First-principles data

compound  symmetry  case  theory  remark  result
InGaZnO4 (amorphous, low density, 5.24 g/cm³)  -  Ga atom (bonded to 4 O; 3.56 Å from the defect) at an O vacancy (charge +2; the missing O was bonded to 1 In, 1 Ga and 1 Zn; nearest metals Ga at 2.4 Å, In at 2.5 Å, Zn at 2.6 Å, Ga at 2.8 Å and Zn at 3.3 Å)  LAK on r²SCAN geometries  such values missed their lab check; a learned potential made the glass  quadrupole coupling C_Q of ⁷¹Ga 16.4 MHz
N on C's site near the interface of nitrided SiO2 on the polar faces of 4H-SiC  -  interface 1, nitrided SiO2 against the Si face ((0001)) of 4H-SiC, 1.4 Å into the 4H-SiC  r²SCAN  one site in one model; one charge is only metastable; the same calculation in HSE06 missed its lab check  transition level above valence band of 4H-SiC (+1/0) 2.87 eV; transition level above valence band of 4H-SiC (+1/-1) 2.66 eV
the reaction CH2CHC* → CHCHC* + H* on Al-terminated D023-ZrAl3(110)  -  -  harmonic transition-state theory on r²SCAN+rVV10//rev-vdW-DF2  the same calculation in rev-vdW-DF2 missed its lab check on barriers  log10 of the forward rate constant in s⁻¹ (200 °C) -0.6; log10 of the forward rate constant in s⁻¹ (300 °C) 1.8; log10 of the forward rate constant in s⁻¹ (400 °C) 3.4; log10 of the backward rate constant in s⁻¹ (300 °C, per site at unit coverages) 0.9
gas-phase dissociative ionization e⁻ + MnCp(CO)(NH3) → MnCp(CO) + NH3⁺ + 2 e⁻  -  -  B2GP-PLYP-D3(BJ)//ωB97X-D3(BJ)  not checked against measurements; a ground state's spin is unsure; spin-contaminated  thermochemical threshold energy at 0 K 10.53 eV
bare Ge(100), with buckled dimers (p(2×2))  -  Zr atom (in C9H17N2Zr; bonded to 2 N and 5 C, and to Ge of the surface) of the adsorbed product of the step ZrCp(NMe2)3 → Zr(C5H5)(NMe2)2* + NMe2*, coverage 0.78 per nm²  PBEsol ΔSCF on r²SCAN+rVV10 geometries  not checked against measurements; the product may have lower forms; less sure, as electrons probably drifted into a level that the hole pulls down; less sure for a transition metal in a compound  core-level Zr 3d5/2 binding-energy shift (relative to Zr bonded to 3 N and 5 C in gaseous ZrCp(NMe2)3) 0.03 eV
Zr adatom on a free-standing 1T-HfSe2 monolayer containing a single top-layer Se vacancy  -  at the transition state for crossing the sheet  r²SCAN+rVV10  the spin state depends on the k-mesh  Hirshfeld moment of Zr 0.45 μB; net spin moment 0.0 μB
reaction HI* → H* + I* on Ru(0001) precovered with 0.6 cymene per nm²  -  1.59 nm² cell, cymene: p-cymene  harmonic transition-state theory on rev-vdW-DF2  this method missed its lab check on clean surfaces' barriers; an adsorbed state may be short-lived; the path may rise further; only an estimate, as no saddle converged  log10 of the forward rate constant in s⁻¹ (200 °C) 10.3; log10 of the forward rate constant in s⁻¹ (300 °C) 10.7; log10 of the forward rate constant in s⁻¹ (400 °C) 11.1
sixfold-coordinated site on the α-AlF3 (01-12) surface  -  ligand transfer F* + SnCl4 → Cl* + SnFCl3, which hands Cl to a top Al atom (originally bonded to 6 F), cell area 1.92 nm²  RPBE//r²SCAN+rVV10  r2SCAN+rVV10 missed its lab check on barriers; a higher saddle may lie on the way; a lower path may exist; the saddle may be that of another motion  activation barrier (from the adsorbed state) 0.84 eV; transition-state energy (relative to the separated reactants) 1.02 eV; reverse barrier (from the adsorbed products) 0.97 eV; overall barrier (largest rise from any state to a later one, desorption included) 1.02 eV
a-Al2O3/a-SiO2 stack  -  O atom (bonded to 4 Al at 1.82 to 2.04 Å; 4.3 Å from the defect's centre; 5.4 Å into the amorphous Al2O3 from the interface) at an O vacancy (charge +2; 3.7 Å into the amorphous Al2O3 from the interface) in a stack  PBEsol ΔSCF on HSE06 geometries  atoms' shifts narrowly missed their lab check; one small model of the interface; includes a wider rearrangement of the stack  core-level O 1s binding-energy shift (relative to the same atom without the defect) 1.33 eV; initial-state part of the O 1s shift (relative to the same atom without the defect) 1.47 eV; final-state (screening) part of the O 1s shift (relative to the same atom without the defect) -0.14 eV
substrate-free ZrO2 film 6 cation layers thick, cut parallel to the (001) plane of the antipolar Pbca crystal  -  Miller indices referred to the 10.1 × 5.3 × 5.1 Å cell, unpassivated, 1 Si_Zr per 53 Å² surface cell, dopants in the second cation layer  r²SCAN on r²SCAN+rVV10 geometries  not checked against measurements  solution energy (taking up α-cristobalite and giving off monoclinic ZrO2) 0.801 eV per Si; change on doping in the vacuum-level step (face near the dopants minus far face) 0.99 eV
TaN  Fm-3m  freestanding 0.78-nm-diameter nanowire oriented along the [110] direction, modeled as a periodic Ta7N7 cell of 14 atoms  r²SCAN  magnetic here, unlike the bulk, perhaps spuriously  density of states at the Fermi level 0.187 states/(eV atom)
HfN  Fm-3m  substitutional vanadium on the Hf site, rich limits from the elemental reference phases or the onset of spontaneous vacancy formation, neglecting secondary compound phases  optB86b-vdW on r²SCAN geometries  not checked against measurements  solution energy (Hf-rich, V from bulk V) 1.33 eV; solution energy (N-rich, V from bulk V) -0.33 eV
a-InGaZnO (In:Ga:Zn = 10:1:1)  -  In atom (bonded to 5 O at 2.09 to 2.22 Å), melt-quench model no. 7, without defects  LAK on r²SCAN geometries  such values missed their lab check, which had only other elements; a learned potential made the glass  quadrupole coupling C_Q of ¹¹⁵In -205 MHz
the aqueous cleavage of the Si-N bond of SiF3-N(CH3)2 (a cluster model of SiCN) by HF with H3O⁺  -  3 further explicit waters, etchant at 1 mol/L, its parts already together, associative path  LC-ωPBE-D3(BJ)/SMD//B3LYP-D4  this method missed its lab check  Gibbs energy of the product complex relative to the separated reactants (25 °C) -118.6 kJ/mol
shorted metal-ferroelectric-metal structure of Pca2_1 Hf0.5Zr0.5O2(001) with Ti-terminated TiN(111) as top and bottom electrodes  -  N = 8 cation planes, ordered alloy, strained rock-salt TiN fitted to the film, atomically sharp single-domain model, polarization referenced to cubic fluorite, Pt replacing the electrode metal in the plane touching the top interface, polarization directed away from the top interface  PBEsol on r²SCAN+rVV10 geometries  not checked against measurements; an electrode reconstructed; the film became distorted at an interface  out-of-plane electric field in the film (negative if it opposes the polarization) -10.6 MV/cm
MoSi2  I4/mmm  B bound to the Si vacancy, B coordination: 5 Si + 5 Mo, vacancy E_f included, reference states: α-B (rhombohedral) and pure Si  RPBE on rescaled r²SCAN geometries  not checked against measurements; vacancy energies converge slowly with the cell's size in this crystal  solution energy (without zero-point energy) 1.56 eV
shorted metal-ferroelectric-metal structure of Pca2_1 Hf0.5Zr0.5O2(001) with O-terminated RuO2(100) as top and bottom electrodes  -  8 cation planes thick, ordered alloy, rutile RuO2 strained to fit the film, abrupt single-domain model, polarization counted from cubic fluorite, with 1/2 N added for each outermost cation at its top interface, at the bottom electrode  PBEsol on r²SCAN+rVV10 geometries  the same calculation in r2SCAN+rVV10 missed its lab check; sensitive to spin; includes any change in the interface's bonding  change in the electron barrier on polarization switching (pointing away from the electrode minus toward it) 1.49 eV
a-InGaZnO (In:Ga:Zn = 2:1:2)  -  O atom (bonded to 2 In, 1 Ga and 1 Zn; 2.60 Å from the defect) at interstitial H (charge -1; as H on metal; nearest metals Zn at 1.6 Å, Ga at 1.8 Å, In at 2.8 Å, In at 3.1 Å and In at 3.3 Å)  r²SCAN  such values missed their lab check; a learned potential made the glass; usually not the lowest form at this charge  quadrupole coupling C_Q of ¹⁷O -2.80 MHz; field-gradient asymmetry η 0.48
m-HfO2(001) on a-SiO2  -  O atom (bonded to 4 Hf at 2.11 to 2.19 Å; 3.1 Å from the defect's centre; 2.7 Å into the monoclinic HfO2 from the interface) at an O vacancy (charge -2; 3.5 Å into the monoclinic HfO2 from the interface) in a stack  HSE06  one small model of the interface  intrinsic-atomic-orbital (IAO) charge of O (ground state) -0.77 e
Pd located at the Σ5 (001) twist grain boundary of fcc Cu  -  one solute per 0.64 nm² of boundary area  r²SCAN  not checked against measurements  free-surface segregation energy from a substitutional site in bulk Cu (negative if bound) (solute at its most stable site on either fracture surface) -0.12 eV
amorphous Ga-Zn-O with Ga:Zn = 1:1  -  O atom (bonded to 2 Ga and 2 Zn; to 2 Ga and 1 Zn without the defect; 3.30 Å from the defect) at interstitial H (charge +1; as a hydroxyl; nearest metals Ga at 2.4 Å, Zn at 2.6 Å, Zn at 2.6 Å, Ga at 2.6 Å and Zn at 2.7 Å)  HSE06 on r²SCAN geometries  such values missed their lab check; a learned potential made the glass  quadrupole coupling C_Q of ¹⁷O 3.45 MHz
HfO2 (Pca2₁) doped with Ce at 12.5% of the cation sublattice  -  Hf28Ce4O64 SQS (one configuration), (111) film strained biaxially by 0%, collective polarization reversal, anions crossing the cation planes, Pbcm-mediated  r²SCAN  the same calculation in r2SCAN+rVV10 missed its lab check; real films switch at far lower fields  intrinsic coercive field from the path's steepest slope (forward) 17.0 MV/cm; intrinsic coercive field from the path's steepest slope (backward) 17.0 MV/cm
sapphire (Al2O3)  -  substitutional Mg on the Al site neighboring substitutional Hf on the Al site, global-minimum configuration found for each charge state  HSE06  not checked against measurements  relaxation volume (charge +1, Fermi level at the valence band top) 15.3 Å³; relaxation volume (charge +1, Fermi level at the conduction band bottom) 23.5 Å³
gas-phase dissociation ScCl3(py)⁻ → ScCl3⁻ + pyridine  -  py: pyridine  ωB97M-V//ωB97X-D3(BJ)  not checked against measurements  dissociation energy at 0 K 1.25 eV